Computed values

Formula & Symmetry & Functional & Surface energy [J/m2] \\
\hline
(20-1)-oriented monoclinic TaAlSrO5 surface & C2/c, No. 15 & r2SCAN meta-GGA & 1.21 \\
(111)-oriented orthorhombic W3Ta13 surface & Amm2, No. 38 & r2SCAN+rVV10 & 3.05 \\